Computed values

compound; space group; functional; resistivity ρ at 300 K [μΩ-cm]
CsNd3Se4; P63/mmc; r2SCAN; 116.8
Li2AgGa2; R-3m; r2SCAN; 11.0
Hf6C; R-3; PBEsol; 81.5
Hf4ZrC4; C2/m; r2SCAN; 19.2
Heusler ScCu2Ga; Fm-3m; r2SCAN; 17.5
Ni3PtSi4; P2_1/m; r2SCAN; 16.6
Hf4BN2; Cmcm; r2SCAN; 47.3
Ca2CuSi; Amm2; r2SCAN; 29.0